First-principles data

SiF₂I₂ + HI → SiFI₃ + HF (gas-phase protonolysis) / transition-state theory with Eckart tunneling on PW6B95-D3(BJ)//ωB97X-D3(BJ) (remark: the same calculation in ωB97M-V missed its lab check on rates) / base-10 logarithm of the limiting high-pressure rate constant k∞ in cm³ molecule⁻¹ s⁻¹ at 100 °C -37.2 / base-10 logarithm of the limiting high-pressure rate constant k∞ in cm³ molecule⁻¹ s⁻¹ at 200 °C -32.3 / base-10 logarithm of the limiting high-pressure rate constant k∞ in cm³ molecule⁻¹ s⁻¹ at 300 °C -29.1 / base-10 logarithm of the limiting high-pressure rate constant k∞ in cm³ molecule⁻¹ s⁻¹ at 400 °C -26.8
Hf(NH₂)I₃ + NH₃ → Hf(NH₂)₂I₂ + HI (gas-phase protonolysis) / transition-state theory with Eckart tunneling on ωB97M-V//ωB97X-D3(BJ) (remark: this method missed its lab check on rates) / base-10 logarithm of the limiting high-pressure rate constant k∞ in cm³ molecule⁻¹ s⁻¹ at 100 °C -23.4 / base-10 logarithm of the limiting high-pressure rate constant k∞ in cm³ molecule⁻¹ s⁻¹ at 200 °C -21.5 / base-10 logarithm of the limiting high-pressure rate constant k∞ in cm³ molecule⁻¹ s⁻¹ at 300 °C -20.1 / base-10 logarithm of the limiting high-pressure rate constant k∞ in cm³ molecule⁻¹ s⁻¹ at 400 °C -19.2
SiCl₄ + CH₃C(O)OH → SiCl₃OC(CH₃)(O) + HCl (gas-phase protonolysis) / transition-state theory with Eckart tunneling on ωB97M-V//ωB97X-D3(BJ) (remark: this method missed its lab check on rates; part of the path wasn't followed, so the barrier may be higher) / base-10 logarithm of the limiting high-pressure rate constant k∞ in cm³ molecule⁻¹ s⁻¹ at 100 °C -23.3 / base-10 logarithm of the limiting high-pressure rate constant k∞ in cm³ molecule⁻¹ s⁻¹ at 200 °C -21.5 / base-10 logarithm of the limiting high-pressure rate constant k∞ in cm³ molecule⁻¹ s⁻¹ at 300 °C -20.3 / base-10 logarithm of the limiting high-pressure rate constant k∞ in cm³ molecule⁻¹ s⁻¹ at 400 °C -19.5
gas-phase protolysis MoH2(EtCp)2 + HCOOH → MoH2(EtCp)(HCOO) + EtCpH, EtCpH: 1-ethylcyclopentadiene / transition-state theory with Eckart tunneling on PBE0-D3(BJ)//ωB97X-D3(BJ) (remark: the same calculation in ωB97M-V missed its lab check on rates) / base-10 logarithm of the limiting high-pressure rate constant k∞ in cm³ molecule⁻¹ s⁻¹ at 100 °C -33.5 / base-10 logarithm of the limiting high-pressure rate constant k∞ in cm³ molecule⁻¹ s⁻¹ at 200 °C -29.7 / base-10 logarithm of the limiting high-pressure rate constant k∞ in cm³ molecule⁻¹ s⁻¹ at 300 °C -27.1 / base-10 logarithm of the limiting high-pressure rate constant k∞ in cm³ molecule⁻¹ s⁻¹ at 400 °C -25.3
the gas-phase protolysis TaCl5 + CH3CH2OH → Ta(CH3CH2O)Cl4 + HCl / transition-state theory with Eckart tunneling on PW6B95-D3(BJ)//ωB97X-D3(BJ) (remark: the same calculation in ωB97M-V missed its lab check on rates; overstated, as the saddle lies below the reactants) / base-10 logarithm of the limiting high-pressure rate constant k∞ in cm³ molecule⁻¹ s⁻¹ at 100 °C -13.5 / base-10 logarithm of the limiting high-pressure rate constant k∞ in cm³ molecule⁻¹ s⁻¹ at 200 °C -13.8 / base-10 logarithm of the limiting high-pressure rate constant k∞ in cm³ molecule⁻¹ s⁻¹ at 300 °C -13.9 / base-10 logarithm of the limiting high-pressure rate constant k∞ in cm³ molecule⁻¹ s⁻¹ at 400 °C -13.9
the gas-phase protolysis SnCl4 + HBr → SnBrCl3 + HCl / transition-state theory with Eckart tunneling on PBE0-D3(BJ)//ωB97X-D3(BJ) (remark: the same calculation in ωB97M-V missed its lab check on rates) / base-10 logarithm of the limiting high-pressure rate constant k∞ in cm³ molecule⁻¹ s⁻¹ at 100 °C -20.6 / base-10 logarithm of the limiting high-pressure rate constant k∞ in cm³ molecule⁻¹ s⁻¹ at 200 °C -19.0 / base-10 logarithm of the limiting high-pressure rate constant k∞ in cm³ molecule⁻¹ s⁻¹ at 300 °C -17.8 / base-10 logarithm of the limiting high-pressure rate constant k∞ in cm³ molecule⁻¹ s⁻¹ at 400 °C -17.0
the gas-phase protolysis Ta((CH3)3CN)(N(CH3)2)3 + H2O2 → Ta((CH3)3CN)(N(CH3)2)2(OOH) + HN(CH3)2 / transition-state theory with Eckart tunneling on PW6B95-D3(BJ)//ωB97X-D3(BJ) (remark: the same calculation in ωB97M-V missed its lab check on rates; part of the path wasn't followed, so the barrier may be higher; overstated, as the saddle lies below the reactants) / base-10 logarithm of the limiting high-pressure rate constant k∞ in cm³ molecule⁻¹ s⁻¹ at 100 °C -11.9 / base-10 logarithm of the limiting high-pressure rate constant k∞ in cm³ molecule⁻¹ s⁻¹ at 200 °C -12.6 / base-10 logarithm of the limiting high-pressure rate constant k∞ in cm³ molecule⁻¹ s⁻¹ at 300 °C -13.0 / base-10 logarithm of the limiting high-pressure rate constant k∞ in cm³ molecule⁻¹ s⁻¹ at 400 °C -13.2
gas-phase ligand exchange Cu(P(CH3)3)(acac) + SiH2Cl2 → Cu(P(CH3)3)Cl + SiH2ClOC(CH3)(CHC(CH3)(O)), acac: acetylacetonate / transition-state theory with Eckart tunneling on ωB97M-V//ωB97X-D3(BJ) (remark: not checked against measurements; overstated, as the saddle lies below the reactants) / base-10 logarithm of the limiting high-pressure rate constant k∞ in cm³ molecule⁻¹ s⁻¹ at 100 °C -17.5 / base-10 logarithm of the limiting high-pressure rate constant k∞ in cm³ molecule⁻¹ s⁻¹ at 200 °C -17.3 / base-10 logarithm of the limiting high-pressure rate constant k∞ in cm³ molecule⁻¹ s⁻¹ at 300 °C -17.1 / base-10 logarithm of the limiting high-pressure rate constant k∞ in cm³ molecule⁻¹ s⁻¹ at 400 °C -17.0
exchange reaction HfI₄(g) + SiH₂Cl₂(g) → HfHI₃(g) + SiHCl₂I(g) / transition-state theory with Eckart tunneling on CCSD(T)//ωB97X-D3(BJ) (remark: not checked against measurements; its basis overbinds saddles with such heavy atoms, so the barrier is probably too low) / base-10 logarithm of the limiting high-pressure rate constant k∞ in cm³ molecule⁻¹ s⁻¹ at 100 °C -29.5 / base-10 logarithm of the limiting high-pressure rate constant k∞ in cm³ molecule⁻¹ s⁻¹ at 200 °C -26.4 / base-10 logarithm of the limiting high-pressure rate constant k∞ in cm³ molecule⁻¹ s⁻¹ at 300 °C -24.4 / base-10 logarithm of the limiting high-pressure rate constant k∞ in cm³ molecule⁻¹ s⁻¹ at 400 °C -22.9
vapor-phase ligand exchange between CrO₂Cl₂ and SiH₃N(CH₃)₂ giving CrO₂(N(CH₃)₂)Cl and SiH₃Cl / transition-state theory with Eckart tunneling on ωB97M-V//ωB97X-D3(BJ) (remark: not checked against measurements) / base-10 logarithm of the limiting high-pressure rate constant k∞ in cm³ molecule⁻¹ s⁻¹ at 100 °C -20.7 / base-10 logarithm of the limiting high-pressure rate constant k∞ in cm³ molecule⁻¹ s⁻¹ at 200 °C -19.7 / base-10 logarithm of the limiting high-pressure rate constant k∞ in cm³ molecule⁻¹ s⁻¹ at 300 °C -19.1 / base-10 logarithm of the limiting high-pressure rate constant k∞ in cm³ molecule⁻¹ s⁻¹ at 400 °C -18.6
protonolysis channel of the gas-phase AlH(CH₃)₂ + HN(CH₃)₂ reaction leading to Al(N(CH₃)₂)(CH₃)₂ + H₂ / transition-state theory with Eckart tunneling on PBE0-D3(BJ)//ωB97X-D3(BJ) (remark: the same calculation in ωB97M-V missed its lab check on rates) / base-10 logarithm of the limiting high-pressure rate constant k∞ in cm³ molecule⁻¹ s⁻¹ at 100 °C -13.0 / base-10 logarithm of the limiting high-pressure rate constant k∞ in cm³ molecule⁻¹ s⁻¹ at 200 °C -13.4 / base-10 logarithm of the limiting high-pressure rate constant k∞ in cm³ molecule⁻¹ s⁻¹ at 300 °C -13.5 / base-10 logarithm of the limiting high-pressure rate constant k∞ in cm³ molecule⁻¹ s⁻¹ at 400 °C -13.6
gas-phase reaction Hf(MeCp)2(CH3)2 + Si(OH)(CH3)(OSiH3)2 → Hf(OSi(CH3)(OSiH3)2)(MeCp)2(CH3) + CH4, second reactant: a molecular model of a silanol beside a methyl; surface modeled: a low-k organosilicate / transition-state theory with Eckart tunneling on ωB97M-V//ωB97X-D3(BJ) (remark: not checked against measurements; overstated, as the saddle lies below the reactants) / base-10 logarithm of the limiting high-pressure rate constant k∞ in cm³ molecule⁻¹ s⁻¹ at 100 °C -18.8 / base-10 logarithm of the limiting high-pressure rate constant k∞ in cm³ molecule⁻¹ s⁻¹ at 200 °C -18.8 / base-10 logarithm of the limiting high-pressure rate constant k∞ in cm³ molecule⁻¹ s⁻¹ at 300 °C -18.7 / base-10 logarithm of the limiting high-pressure rate constant k∞ in cm³ molecule⁻¹ s⁻¹ at 400 °C -18.7
the gas-phase protolysis SiHCl2NH2 + NH3 → SiHCl(NH2)2 + HCl / transition-state theory with Eckart tunneling on ωB97M-V//ωB97X-D3(BJ) (remark: this method missed its lab check on rates) / base-10 logarithm of the limiting high-pressure rate constant k∞ in cm³ molecule⁻¹ s⁻¹ at 100 °C -17.4 / base-10 logarithm of the limiting high-pressure rate constant k∞ in cm³ molecule⁻¹ s⁻¹ at 200 °C -16.7 / base-10 logarithm of the limiting high-pressure rate constant k∞ in cm³ molecule⁻¹ s⁻¹ at 300 °C -16.2 / base-10 logarithm of the limiting high-pressure rate constant k∞ in cm³ molecule⁻¹ s⁻¹ at 400 °C -15.9
gas-phase protolysis Ir(CH2CHCHCH2)Cp + HCl → Ir(CH2CHCHCH2)Cl + CpH / transition-state theory with Eckart tunneling on PW6B95-D3(BJ)//ωB97X-D3(BJ) (remark: the same calculation in ωB97M-V missed its lab check on rates) / base-10 logarithm of the limiting high-pressure rate constant k∞ in cm³ molecule⁻¹ s⁻¹ at 100 °C -29.6 / base-10 logarithm of the limiting high-pressure rate constant k∞ in cm³ molecule⁻¹ s⁻¹ at 200 °C -26.1 / base-10 logarithm of the limiting high-pressure rate constant k∞ in cm³ molecule⁻¹ s⁻¹ at 300 °C -23.7 / base-10 logarithm of the limiting high-pressure rate constant k∞ in cm³ molecule⁻¹ s⁻¹ at 400 °C -22.0
exchange reaction Nb(CH₃)₃Cl₂(g) + Zn(C₂H₅)₂(g) → Nb(C₂H₅)(CH₃)₂Cl₂(g) + Zn(C₂H₅)(CH₃)(g) / transition-state theory with Eckart tunneling on r2SCAN-D4//ωB97X-D3(BJ) (remark: not checked against measurements; a lower saddle may exist) / base-10 logarithm of the limiting high-pressure rate constant k∞ in cm³ molecule⁻¹ s⁻¹ at 100 °C -20.3 / base-10 logarithm of the limiting high-pressure rate constant k∞ in cm³ molecule⁻¹ s⁻¹ at 200 °C -19.5 / base-10 logarithm of the limiting high-pressure rate constant k∞ in cm³ molecule⁻¹ s⁻¹ at 300 °C -18.9 / base-10 logarithm of the limiting high-pressure rate constant k∞ in cm³ molecule⁻¹ s⁻¹ at 400 °C -18.5
exchange reaction WOF₄(g) + GeH₄(g) → WH(O)F₃(g) + GeH₃F(g) / transition-state theory with Eckart tunneling on ωB97M-V//ωB97X-D3(BJ) (remark: not checked against measurements) / base-10 logarithm of the limiting high-pressure rate constant k∞ in cm³ molecule⁻¹ s⁻¹ at 100 °C -28.2 / base-10 logarithm of the limiting high-pressure rate constant k∞ in cm³ molecule⁻¹ s⁻¹ at 200 °C -25.0 / base-10 logarithm of the limiting high-pressure rate constant k∞ in cm³ molecule⁻¹ s⁻¹ at 300 °C -22.9 / base-10 logarithm of the limiting high-pressure rate constant k∞ in cm³ molecule⁻¹ s⁻¹ at 400 °C -21.4
gas-phase oxidative addition WCp2 + SiH2Cl2 → WH(SiHCl2)Cp2 / transition-state theory with Eckart tunneling on PW6B95-D3(BJ)//ωB97X-D3(BJ) (remark: the same calculation in ωB97M-V missed its lab check on rates; part of the path wasn't followed, so the barrier may be higher; needs a change of spin, so may be far slower; overstated, as the saddle lies below the reactants; may be far slower at low pressure; strong spin-orbit coupling is left out) / decadic logarithm of the infinite-pressure rate coefficient in cm³ s⁻¹ molecule⁻¹ for the triplet route at 100 °C -13.4 / decadic logarithm of the infinite-pressure rate coefficient in cm³ s⁻¹ molecule⁻¹ for the triplet route at 200 °C -13.7 / decadic logarithm of the infinite-pressure rate coefficient in cm³ s⁻¹ molecule⁻¹ for the triplet route at 300 °C -13.9 / decadic logarithm of the infinite-pressure rate coefficient in cm³ s⁻¹ molecule⁻¹ for the triplet route at 400 °C -14.0
gas-phase protolysis TiCpCl3 + N2H4 → Ti(NH2NH)CpCl2 + HCl / transition-state theory with Eckart tunneling on r2SCAN-D4//ωB97X-D3(BJ) (remark: the same calculation in ωB97M-V missed its lab check on rates; one step's saddle wasn't found in DFT) / base-10 logarithm of the limiting high-pressure rate constant k∞ in cm³ molecule⁻¹ s⁻¹ at 100 °C -16.7 / base-10 logarithm of the limiting high-pressure rate constant k∞ in cm³ molecule⁻¹ s⁻¹ at 200 °C -16.6 / base-10 logarithm of the limiting high-pressure rate constant k∞ in cm³ molecule⁻¹ s⁻¹ at 300 °C -16.5 / base-10 logarithm of the limiting high-pressure rate constant k∞ in cm³ molecule⁻¹ s⁻¹ at 400 °C -16.4
abstraction reaction Ta(CH₃)₃Cl₂ + Cl → Ta(CH₂)(CH₃)₂Cl₂ + HCl in the gas phase / transition-state theory with Eckart tunneling on PBE0-D3(BJ)//ωB97X-D3(BJ) (remark: not checked against measurements; overstated, as the saddle lies below the reactants) / base-10 logarithm of the limiting high-pressure rate constant k∞ in cm³ molecule⁻¹ s⁻¹ at 100 °C -9.4 / base-10 logarithm of the limiting high-pressure rate constant k∞ in cm³ molecule⁻¹ s⁻¹ at 200 °C -9.4 / base-10 logarithm of the limiting high-pressure rate constant k∞ in cm³ molecule⁻¹ s⁻¹ at 300 °C -9.4 / base-10 logarithm of the limiting high-pressure rate constant k∞ in cm³ molecule⁻¹ s⁻¹ at 400 °C -9.5
exchange reaction RhF₆(g) + SiCl₄(g) → RhClF₅(g) + SiCl₃F(g) / transition-state theory with Eckart tunneling on ωB97M-V//ωB97X-D3(BJ) (remark: not checked against measurements; in ωB97M-V at 300 °C it's limited by collisions, so only an upper bound; overstated, as the saddle lies below the reactants; a second search found a slower path, over a saddle) / base-10 logarithm of the limiting high-pressure rate constant k∞ in cm³ molecule⁻¹ s⁻¹ at 100 °C -9.6 / base-10 logarithm of the limiting high-pressure rate constant k∞ in cm³ molecule⁻¹ s⁻¹ at 200 °C -9.6 / base-10 logarithm of the limiting high-pressure rate constant k∞ in cm³ molecule⁻¹ s⁻¹ at 300 °C -9.6 / base-10 logarithm of the limiting high-pressure rate constant k∞ in cm³ molecule⁻¹ s⁻¹ at 400 °C -9.6
gas-phase reaction Hf(CH3O)(MeCp)2(CH3) + B(OH)(OSiH3)2 → Hf(OB(OSiH3)2)(CH3O)(MeCp)2 + CH4, second reactant: a molecular model of boron's hydroxyl; surface modeled: silica / transition-state theory with Eckart tunneling on ωB97M-V//ωB97X-D3(BJ) (remark: not checked against measurements; another of the model's groups binds in the highest saddle, which may lie too low) / base-10 logarithm of the limiting high-pressure rate constant k∞ in cm³ molecule⁻¹ s⁻¹ at 100 °C -20.5 / base-10 logarithm of the limiting high-pressure rate constant k∞ in cm³ molecule⁻¹ s⁻¹ at 200 °C -20.1 / base-10 logarithm of the limiting high-pressure rate constant k∞ in cm³ molecule⁻¹ s⁻¹ at 300 °C -19.7 / base-10 logarithm of the limiting high-pressure rate constant k∞ in cm³ molecule⁻¹ s⁻¹ at 400 °C -19.5
exchange reaction RuOF₄(g) + Al(C₂H₅)₃(g) → RuO(C₂H₅)F₃(g) + Al(C₂H₅)₂F(g) / transition-state theory with Eckart tunneling on PW6B95-D3(BJ)//ωB97X-D3(BJ) (ωB97X-V for some structures) (remark: not checked against measurements; overstated, as the saddle lies below the reactants) / base-10 logarithm of the limiting high-pressure rate constant k∞ in cm³ molecule⁻¹ s⁻¹ at 100 °C -9.6 / base-10 logarithm of the limiting high-pressure rate constant k∞ in cm³ molecule⁻¹ s⁻¹ at 200 °C -9.7 / base-10 logarithm of the limiting high-pressure rate constant k∞ in cm³ molecule⁻¹ s⁻¹ at 300 °C -10.3 / base-10 logarithm of the limiting high-pressure rate constant k∞ in cm³ molecule⁻¹ s⁻¹ at 400 °C -11.0
gas-phase ligand exchange Ta((CH3)3CN)(N(CH3)2)3 + BCl3 → Ta((CH3)3CN)(N(CH3)2)2Cl + BCl2N(CH3)2 / transition-state theory with Eckart tunneling on PW6B95-D3(BJ)//ωB97X-D3(BJ) (remark: not checked against measurements; in ωB97M-V at 300 °C it's limited by collisions, so only an upper bound; overstated, as the saddle lies below the reactants) / base-10 logarithm of the limiting high-pressure rate constant k∞ in cm³ molecule⁻¹ s⁻¹ at 100 °C -9.6 / base-10 logarithm of the limiting high-pressure rate constant k∞ in cm³ molecule⁻¹ s⁻¹ at 200 °C -9.6 / base-10 logarithm of the limiting high-pressure rate constant k∞ in cm³ molecule⁻¹ s⁻¹ at 300 °C -9.5 / base-10 logarithm of the limiting high-pressure rate constant k∞ in cm³ molecule⁻¹ s⁻¹ at 400 °C -9.5
gas-phase silylation Ni(CH2CHCH2)Cp + SiHCl3 → Ni(SiCl3)Cp + CH3CHCH2 / transition-state theory with Eckart tunneling on ωB97M-V//ωB97X-D3(BJ) (remark: not checked against measurements; part of the path wasn't followed, so the barrier may be higher; needs a change of spin, so may be far slower) / decadic logarithm of the infinite-pressure rate coefficient in cm³ s⁻¹ molecule⁻¹ for the singlet route at 100 °C -22.5 / decadic logarithm of the infinite-pressure rate coefficient in cm³ s⁻¹ molecule⁻¹ for the singlet route at 200 °C -20.9 / decadic logarithm of the infinite-pressure rate coefficient in cm³ s⁻¹ molecule⁻¹ for the singlet route at 300 °C -19.8 / decadic logarithm of the infinite-pressure rate coefficient in cm³ s⁻¹ molecule⁻¹ for the singlet route at 400 °C -19.1